DFT results

Q: What does r2SCAN+rVV10 give for Cs2Ag2PaTe4 in C222?
A: The electron effective mass is 33.00 electron masses.

Q: What does r2SCAN+rVV10 give for CuTcBr6 in C2/m?
A: The electron effective mass is 4.20 electron masses.

Q: What does r2SCAN give for Sr2ZnTe2F2 in P-4m2?
A: The electron effective mass is 0.28 electron masses.

Task: estimate the r2SCAN+rVV10 result for Zn3AsIBr2 in Pm, monoclinic.
Answer: electron effective mass 0.25 electron masses

Task: estimate the r2SCAN+rVV10 result for Tl4ScCl7 in C2/m.
Answer: electron effective mass 3.40 electron masses

Task: estimate the r2SCAN result for alpha-CsReO4 in I41/amd.
Answer: electron effective mass 3.50 electron masses

Task: estimate the r2SCAN result for Ga2Al2GeO8 in C2/m, monoclinic.
Answer: electron effective mass 0.35 electron masses

Task: estimate the r2SCAN result for RbSrCoH6 in F-43m.
Answer: electron effective mass 0.99 electron masses

Q: What does r2SCAN give for europium iridium phosphide (EuIr2P2) in P3_221, trigonal?
A: The electron effective mass is 1.10 electron masses.

Q: What does r2SCAN+U give for strontium manganese niobium oxide (Sr3Mn2NbO9) in P-3m1, trigonal?
A: The electron effective mass is 0.88 electron masses.

Q: What does r2SCAN give for Na3B5O8S in P2_1/c, monoclinic?
A: The electron effective mass is 0.57 electron masses.

Q: What does r2SCAN+rVV10 give for C12H28N6NiO6 in P-1?
A: The electron effective mass is 8.40 electron masses.

Task: estimate the r2SCAN result for Li3Dy2TmSe6 in C2/m.
Answer: electron effective mass 0.44 electron masses

Q: What does r2SCAN give for Rb5Nb3OF18 in I4cm, tetragonal?
A: The electron effective mass is 1.80 electron masses.

Task: estimate the r2SCAN result for europium osmium hydride (Eu2OsH6) in Fm-3m, cubic.
Answer: electron effective mass 1.20 electron masses

Q: What does r2SCAN+rVV10 give for FrHgPuSe3 in Cmcm?
A: The electron effective mass is 4.90 electron masses.